Computed values

PET-OMat-S (machine-learned potential) predicts that barium triselenide (BaSe3) (space group P-421m) ([100] axis strained uniaxially by -3%) has an energy relative to the unstrained structure of 2.237 meV per atom and a uniaxial stress σ (positive in tension) of -0.807 GPa.

GFN1-xTB (tight binding) gives In5AlP4As2 (space group P3m1) (-3% biaxial strain parallel to (0001), zero out-of-plane strain) an energy relative to the unstrained structure of 22.80 meV per atom and an average in-plane stress (tensile positive) of -5.018 GPa.

SevenNet-0 (machine-learned potential) gives La5YO9 (space group R3) (+1.2% biaxial strain in the (0001) plane) an energy relative to the unstrained structure of 2.856 meV per atom and an average in-plane stress (tensile positive) of 2.328 GPa.

PBE+D3(BJ) predicts that ordered In0.75Ga0.25Se0.75S0.25 (space group P3m1) (+1.6% biaxial strain parallel to (0001), zero out-of-plane strain) has an energy relative to the unstrained structure of 3.678 meV per atom and an average in-plane stress (tensile positive) of 1.387 GPa.

PBE gives LuInGaAlO6 (space group Cm) ([010] axis strained uniaxially by +1.2%) an energy relative to the unstrained structure of 0.821 meV per atom and a uniaxial stress σ (positive in tension) of 2.083 GPa.

optB88-vdW predicts that demicheleite-(Cl) (bismuth thiochloride) (+4.5% strain along the [001] axis, no transverse cell relaxation) has an energy relative to the unstrained structure of 3.699 meV per atom and a uniaxial stress σ (positive in tension) of 0.878 GPa.

SevenNet-l3i5 (machine-learned potential) predicts that InGaAl2O6 (space group R3) (+1.2% uniaxial strain along [0001]) has an energy relative to the unstrained structure of 1.183 meV per atom and a uniaxial stress σ (positive in tension) of 3.183 GPa.

PBE gives a 2D slab of indium(II) selenide (InSe) (+1% in-plane biaxial strain) an energy relative to the unstrained structure of 1.334 meV per atom and a mean in-plane stress (σxx + σyy)/2 (negative in compression) of 0.602 N/m.

PET-OMAD-S+D3(BJ) (machine-learned potential) gives a sheet of Ga3Te2Se (+1.5% biaxial strain in its plane) an energy relative to the unstrained structure of 2.929 meV per atom and a mean in-plane stress (σxx + σyy)/2 (negative in compression) of 0.809 N/m.

PET-OMat-S+D3(BJ) (machine-learned potential) predicts that In2Ga2SSe3 (space group P3m1) (+3% biaxial strain in the (0001) plane) has an energy relative to the unstrained structure of 12.88 meV per atom and an average in-plane stress (tensile positive) of 2.509 GPa.

PBEsol predicts that silver tantalate (AgTaO3) (space group R-3c) ([1-100] axis strained uniaxially by +4.5%) has an energy relative to the unstrained structure of 1.971 meV per atom and a uniaxial stress σ (positive in tension) of 3.197 GPa.

SevenNet-l3i5 (machine-learned potential) predicts that ordered Ge1.5Si1.5N4 (space group C2) ((010) in-plane biaxial strain of +2%) has an energy relative to the unstrained structure of 7.989 meV per atom and an average in-plane stress (tensile positive) of 6.027 GPa.

r²SCAN+rVV10 gives Ge2Sb4SeTe7 (space group Cm) (-2.4% uniaxial strain along [010]) an energy relative to the unstrained structure of 3.463 meV per atom and a uniaxial stress σ (positive in tension) of -1.536 GPa.

PET-OMat-S (machine-learned potential) gives Pb3Si5 (space group Pmm2) ((001) in-plane biaxial strain of -2%) (remark: doubtful: it relaxed to a cell whose proportions differ from the given one's by over 8%) an energy relative to the unstrained structure of 2.954 meV per atom and an average in-plane stress (tensile positive) of -0.811 GPa.

PBE gives γ-Si3N4 (space group Fd-3m) (+3.6% shear strain between [001] and [110]) an energy relative to the unstrained structure of 11.15 meV per atom and a shear stress σs of 11.75 GPa.

MEAM (force field) predicts that MnNi3 (space group P4/mmm) (+0.8% uniaxial strain along [001]) has an energy relative to the unstrained structure of 0.288 meV per atom and a uniaxial stress σ (positive in tension) of 1.029 GPa.